Calculated properties

crystal  symmetry  method  theoretical bandgap energy [eV]
tetragonal ordered Sr$_{0.75}$Ca$_{0.25}$O$_2$  P4/mmm, #123  HSE06  4.74